DFT results

monoclinic ZrO2 (P21/c), Ru on Zr's site, charge +2, spin 1, about C1 symmetry, nucleus: Zr with 7 O at 2.04 to 2.27 Å, 3.45 Å from the atom with the most spin by DD-PBE0 on HSE06 geometries (remark: hardly checked against measurements for such a metal; the ground state is unsure; the isotropic part is numerically unsure by about 3 MHz; the isotropic part lacks core polarization) => isotropic ⁹¹Zr hyperfine coupling a -5.09 MHz